DFT results

r²SCAN run on inverse perovskite InTi₃N (remark: metallic, and in good metals electrons carry most of the heat) finished: Pugh's ratio B/G = 2.25, compressional wave velocity = 6.33 km/s, sound velocity vT (shear mode) = 3.34 km/s, Debye velocity = 3.74 km/s, characteristic Debye temperature Θ = 454 K, minimum lattice thermal conductivity κ_min = 1.2 W/m·K
r2SCAN+rVV10 run on BiAuRb₂ (space group Cmcm) finished: Pugh's ratio B/G = 2.74, compressional wave velocity = 1.98 km/s, sound velocity vT (shear mode) = 0.98 km/s, Debye velocity = 1.10 km/s, characteristic Debye temperature Θ = 97 K, minimum lattice thermal conductivity κ_min = 0.19 W/m·K
r²SCAN run on PdAgSe₂ (space group R3̄m) (remark: metallic, and in good metals electrons carry most of the heat) finished: Pugh's ratio B/G = 4.00, compressional wave velocity = 3.83 km/s, sound velocity vT (shear mode) = 1.66 km/s, Debye velocity = 1.87 km/s, characteristic Debye temperature Θ = 207 K, minimum lattice thermal conductivity κ_min = 0.55 W/m·K
r²SCAN run on AlPSeS3 (space group P1) finished: Pugh's ratio B/G = 1.49, compressional wave velocity = 4.23 km/s, sound velocity vT (shear mode) = 2.52 km/s, Debye velocity = 2.79 km/s, characteristic Debye temperature Θ = 289 K, minimum lattice thermal conductivity κ_min = 0.62 W/m·K
r²SCAN run on Ir₇Fe (space group Fm3̄m) (remark: metallic, and in good metals electrons carry most of the heat) finished: Pugh's ratio B/G = 1.64, compressional wave velocity = 5.49 km/s, sound velocity vT (shear mode) = 3.19 km/s, Debye velocity = 3.54 km/s, characteristic Debye temperature Θ = 436 K, minimum lattice thermal conductivity κ_min = 1.1 W/m·K
r²SCAN run on Co₃FeZr₂ (space group P6₃/mmc) (remark: metallic, and in good metals electrons carry most of the heat) finished: Pugh's ratio B/G = 2.68, compressional wave velocity = 5.30 km/s, sound velocity vT (shear mode) = 2.65 km/s, Debye velocity = 2.97 km/s, characteristic Debye temperature Θ = 365 K, minimum lattice thermal conductivity κ_min = 1.0 W/m·K
r2SCAN+rVV10 run on ordered LaSe₀.₂S₀.₈ (space group Immm) (remark: metallic, and in good metals electrons carry most of the heat) finished: Pugh's ratio B/G = 2.09, compressional wave velocity = 4.89 km/s, sound velocity vT (shear mode) = 2.64 km/s, Debye velocity = 2.95 km/s, characteristic Debye temperature Θ = 297 K, minimum lattice thermal conductivity κ_min = 0.65 W/m·K
r²SCAN run on La3Pd4Ga2 (space group C2/m) (remark: metallic, and in good metals electrons carry most of the heat) finished: Pugh's ratio B/G = 6.02, compressional wave velocity = 3.51 km/s, sound velocity vT (shear mode) = 1.29 km/s, Debye velocity = 1.47 km/s, characteristic Debye temperature Θ = 156 K, minimum lattice thermal conductivity κ_min = 0.43 W/m·K
r2SCAN+rVV10 run on Bi₄BaO₆Br₂ (space group I4/mmm) finished: Pugh's ratio B/G = 1.64, compressional wave velocity = 3.27 km/s, sound velocity vT (shear mode) = 1.90 km/s, Debye velocity = 2.11 km/s, characteristic Debye temperature Θ = 233 K, minimum lattice thermal conductivity κ_min = 0.54 W/m·K
r²SCAN run on TaHfCa₂As₄ (space group P2/m) (remark: metallic, and in good metals electrons carry most of the heat) finished: Pugh's ratio B/G = 1.50, compressional wave velocity = 4.79 km/s, sound velocity vT (shear mode) = 2.85 km/s, Debye velocity = 3.16 km/s, characteristic Debye temperature Θ = 336 K, minimum lattice thermal conductivity κ_min = 0.75 W/m·K
r²SCAN run on YAu8Zn4 (space group I4/mmm) (remark: metallic, and in good metals electrons carry most of the heat) finished: Pugh's ratio B/G = 5.20, compressional wave velocity = 3.19 km/s, sound velocity vT (shear mode) = 1.25 km/s, Debye velocity = 1.41 km/s, characteristic Debye temperature Θ = 163 K, minimum lattice thermal conductivity κ_min = 0.47 W/m·K
r²SCAN run on CuBaO₂ (space group P4/mmm) finished: Pugh's ratio B/G = 1.78, compressional wave velocity = 5.53 km/s, sound velocity vT (shear mode) = 3.13 km/s, Debye velocity = 3.49 km/s, characteristic Debye temperature Θ = 420 K, minimum lattice thermal conductivity κ_min = 1.1 W/m·K